formula, symmetry, case, method, remark, result
rhombohedral molybdenum disulfide, -, Zr_{Mo} center, G0W0@r2SCAN + r2SCAN+rVV10 relaxation energies, less sure for a partly filled d or f shell; not converged with the cell's size; not checked against measurements, (-2/-1) level relative to the valence band maximum 0.68 eV
hafnium oxide, Pca2₁, "N_{O}-Va_{O} complex, most stable geometry for each charge state", DD-r2SCAN, its two charges lie on unlike sites or axes; not checked against measurements, "(-1/0) level relative to the valence band maximum 4.63 eV; pressure coefficient of ε(0/-1) − EV 0 meV/GPa; d(EC − ET)/dp, 0/-1 level 11 meV/GPa"
ordered GeSe₀.₇₅S₀.₂₅, P1̄, "Cu_{Ge} center, ordered alloy, Wyckoff 2i, site coordination 1 S + 2 Se, d_avg = 2.53 Å", r2SCAN+rVV10 with HSE06 band edges, less sure for a partly filled d or f shell; a charge may not be stable; this method missed its lab check, (-3/-1) level relative to the valence band maximum 1.41 eV; (-3/-1) level's depth below the conduction band minimum 0.05 eV
ScAl7N8, Cm, "interstitial H, an ordered alloy", G0W0@r2SCAN + r2SCAN relaxation energies, a lower state may be missing; the host's gap may be too narrow; a doubtful quasiparticle; not converged with the cell's size; not checked against measurements, (-1/+1) level relative to the valence band maximum 3.58 eV
diamond (carbon), -, Ca_{C} center, DD-RSH-CAM, -, (+1/+2) level relative to the valence band maximum 1.07 eV; (+1/+2) level's depth below the conduction band minimum 4.49 eV; (0/+1) level relative to the valence band maximum 1.78 eV; (0/+1) level's depth below the conduction band minimum 3.78 eV; (-1/0) level relative to the valence band maximum 2.57 eV; (-1/0) level's depth below the conduction band minimum 2.98 eV
zinc-blende AlAs, F-43m, Cd on Al's site, r2SCAN with HSE06 band edges + a polaron self-interaction correction, may be too deep; this method missed its lab check, (-1/0) level relative to the valence band maximum 0.52 eV; (-1/0) level's depth below the conduction band minimum 1.57 eV
h-boron nitride, P6₃/mmc, Feᵢ center, r2SCAN+rVV10 with HSE06 band edges, a lower state may be missing; less sure for a partly filled d or f shell; a charge may not be stable; the host's gap may be too narrow, (-1/0) level relative to the valence band maximum 5.51 eV; (-1/0) level's depth below the conduction band minimum 0.00 eV
4H-SiC, P63mc, "F on C's site next to P on Si's site, in its lowest form at each charge", DFT-HSE06, not checked against measurements, "(+1/+2) level relative to the valence band maximum 2.02 eV; pressure coefficient of ε(+2/+1) − EV 11 meV/GPa; d(EC − ET)/dp, +2/+1 level -9 meV/GPa"